| crystal | theory | remark | segregation energy from its most stable site in bulk Cu (negative if bound) [eV] |
|---|---|---|---|
| Ru grain-boundary diffusion in the Σ = 11 (113)[1-10] symmetric tilt GB of FCC Cu | RPBE | the same calculation in r2SCAN missed its lab check | 0.04 |